Sn3S4TeSe (P3m1)
functional: PBE+D3
formation enthalpy: -0.33 eV/atom

orthorhombic TaTi₃Si₄ (Pmmm)
functional: LAK
remark: doubtful: it includes the strain energy of another functional's geometry
formation enthalpy: -0.35 eV/atom

trigonal InGa₂ScN₄ (P3m1)
functional: DFT-LDA
remark: doubtful: it includes the strain energy of another functional's geometry
formation enthalpy: -1.03 eV/atom

ZrSn3Se8 (P-3m1)
functional: PBE+D3(BJ)
formation enthalpy: -0.57 eV/atom

triclinic In₂Ga₄ScAlO₁₂ (P1)
functional: GGA-PBEsol
formation enthalpy: -2.11 eV/atom

hexagonal niobium diselenide (NbSe₂) (P6₃/mmc), sheet, 1 layer
functional: SevenNet-l3i5 (machine-learned potential)
remark: doubtful: it includes the strain energy of another functional's geometry
formation enthalpy: -0.83 eV/atom

In2GaAl3Sb5As (Cm)
functional: PET-OMat-S (machine-learned potential)
formation enthalpy: -0.15 eV/atom

monoclinic In₄Te₂SeS (Pm)
functional: PBE+D3(BJ)
formation enthalpy: -0.38 eV/atom

monoclinic Ge₄SSeTe₂ (P2₁/m), sheet, 1 layer
functional: rev-vdW-DF2
formation enthalpy: -0.12 eV/atom

Mg4S3Te (Amm2)
functional: GGA-PBE
formation enthalpy: -1.23 eV/atom

monoclinic InGa₄Al₃As₈ (Pm)
functional: GGA-PBEsol
formation enthalpy: -0.34 eV/atom

monoclinic MgCd₅O₆ (C2)
functional: revPBE+D3(BJ)
remark: doubtful: it includes the strain energy of another functional's geometry
formation enthalpy: -1.20 eV/atom

GeSiS3O (P1)
functional: PBE+D3(BJ)
remark: doubtful: it includes the strain energy of another functional's geometry
formation enthalpy: -0.92 eV/atom

orthorhombic WMoS₄ (Pmma)
functional: rVV10
remark: doubtful: it includes the strain energy of another functional's geometry
formation enthalpy: -0.92 eV/atom

tetragonal Y₂Sc₂InN₅ (I4/mmm)
functional: GGA-PBEsol
formation enthalpy: -1.49 eV/atom

orthorhombic ScVAl₂ (Pmmm)
functional: GGA-PBEsol
formation enthalpy: -0.26 eV/atom

monoclinic Hg₄SnGeSe₈ (C2)
functional: GGA-PBE
formation enthalpy: -0.25 eV/atom

monoclinic InGa₂AlAs₄ (Cm)
functional: PET-OMAD-S (machine-learned potential)
formation enthalpy: -0.30 eV/atom

CuPt-ordered In₂SbAs
functional: DFT-LDA
remark: doubtful: it includes the strain energy of another functional's geometry
formation enthalpy: -0.12 eV/atom

tetragonal RhPt (P4/mmm)
functional: r2SCAN+SOC
remark: doubtful: it includes the strain energy of another functional's geometry
formation enthalpy: -0.02 eV/atom

cubic Sn₃SiC₄ (P4̄3m)
functional: GGA-PBEsol
formation enthalpy: 0.56 eV/atom

MnZnS2 (P4/mmm)
functional: r²SCAN
remark: doubtful: it includes the strain energy of another functional's geometry
formation enthalpy: -0.79 eV/atom

Mg2SiGeO6 (Cm)
functional: AM05
remark: doubtful: it includes the strain energy of another functional's geometry
formation enthalpy: -2.43 eV/atom

Ga3AsP2 (Cmc21)
functional: PET-OMAD-S (machine-learned potential)
formation enthalpy: -0.37 eV/atom

Fe4MnCo2Pt (P4/mmm)
functional: GGA-PBE
formation enthalpy: 0.00 eV/atom

Sc2In3AlN6 (P3m1)
functional: PET-MAD-S 1.6 (machine-learned potential)
formation enthalpy: -0.89 eV/atom

monoclinic IrPd₂NiGe₂ (P2₁/m)
functional: SevenNet-0 (machine-learned potential)
formation enthalpy: -0.43 eV/atom

Co2AgCu4 (C2/m)
functional: GGA-PBE
formation enthalpy: 0.19 eV/atom

orthorhombic Sn₂S₃Se (Pmc2₁)
functional: revTPSS
remark: doubtful: it includes the strain energy of another functional's geometry
formation enthalpy: -0.47 eV/atom

monoclinic SnGe₂O₆ (C2)
functional: GGA-PBE
formation enthalpy: -1.53 eV/atom

tetragonal ZrTi₂N₃ (I4/mmm)
functional: DFT-LDA
remark: doubtful: it includes the strain energy of another functional's geometry
formation enthalpy: -2.17 eV/atom

orthorhombic LiCuHf₂Se₅ (Cmcm)
functional: MACE-MPA-0+D3(BJ) (machine-learned potential)
formation enthalpy: -1.18 eV/atom